Calculated properties

Formula & Space group & System & Theory & Remark & Result \\
\hline
3C-SiC & F-43m & O on C's site next to a vacancy of Si, 3C polytype, charge +1, spin 3/2, about C3v symmetry, nucleus: C with 4 Si at 1.88 to 1.89 Å, 2.91 Å from the atom with the most spin, mean of 3 alike & PBEsol on HSE06 geometries & a state with opposed spins is lower; not HSE06's ground state & isotropic ¹³C hyperfine coupling constant 5.09 MHz; ¹³C anisotropic hyperfine parameter b (A∥ = a + 2b) 1.91 MHz; Voronoi atomic spin population ρ 0.053 electrons \\
cubic diamond (carbon) & - & interstitial carbon, charge -1, spin 1/2, about C2v symmetry, nucleus: C with 4 C at 1.41 to 1.58 Å, 1.41 Å from the atom with the most spin, mean of 2 alike & DD-PBE0 on HSE06 geometries & - & isotropic ¹³C hyperfine coupling constant -22.9 MHz; ¹³C anisotropic hyperfine parameter b (A∥ = a + 2b) -1.28 MHz; Voronoi atomic spin population ρ 0.000 electrons \\
quartz (silicon dioxide) & P3$_{2}$21 & carbon–oxygen defect pair ($\mathrm{C_{Si}}$–$\mathrm{O_{i}}$), charge -1, spin 1/2, about C1 symmetry, nucleus: C with 4 O at 1.32 to 1.42 Å, part of the defect, 2.77 Å from the atom with the most spin & PBEsol on HSE06 geometries & this charge is never the stable one & isotropic ¹³C hyperfine coupling constant -5.53 MHz; ¹³C anisotropic hyperfine parameter b (A∥ = a + 2b) 1.27 MHz; Voronoi atomic spin population ρ -0.001 electrons \\
sapphire (aluminum oxide) & - & carbon–nitrogen defect pair ($\mathrm{C_{O}}$–$\mathrm{N_{O}}$), charge +1, spin 1, about C1 symmetry, nucleus: C with 1 N at 1.37 Å and 3 Al at 2.02 to 2.14 Å, part of the defect and with the most spin & HSE06 hybrid DFT & the ground state is unsure & isotropic ¹³C hyperfine coupling constant 26.3 MHz; ¹³C anisotropic hyperfine parameter b (A∥ = a + 2b) -27.5 MHz; Voronoi atomic spin population ρ 1.035 electrons; spin-up minus spin-down s occupation in the atom's PAW sphere 0.027 electrons; local p-channel spin population (PAW-sphere projection) 0.563 electrons \\